Computed values

La4Zn4AlIn3 (Pm)
functional: WC
remark: doubtful: it includes the strain energy of another functional's geometry
ΔH_mix relative to LaZnAl (C2/m) and LaZnIn (C2/m): 3.598 meV/atom